[hybrid DFT (HSE06)] Sc2InS in R3m: minimum optical phonon frequency ω_min at the Γ point (imaginary modes negative) = 87.16 cm⁻¹
[rVV10] Sr2SBr2 in C2/m: calculated band gap E_g = 3.39 eV